Simulation summary

## CaCu4In intermetallic (#216), (110)-oriented surface
DFT-PBEsol results
surface energy: 1.34 J/m2

## Zn4TlP3 (R-3m)
r2SCAN+rVV10 results
energy of formation: -0.19 eV/atom